Calculated properties

Within PW91, Si₂TaZr [R-3m] (biaxial ε_∥ = +2%, (0001) plane) (remark: doubtful) is found to have a ⟨v_F⟩ of 5.232 10⁵ m/s.
Within WC, θ-tantalum nitride [P-6m2] (under an applied pressure of 3 GPa) is found to have a density of states N(E) averaged over approximately E_F ± 0.2 eV of 0.035 states/eV per atom.
Within GGA-PBEsol, CaO₆Sc₂Zr [P2₁/c] is found to have an E_f of -3.33 eV/atom.
ordered PbS₀.₈Se₀.₂ [C2/m] (biaxial ε_∥ = +3%, (001) plane) was studied in r²SCAN, where its calculated direct band gap equals 0.762 eV.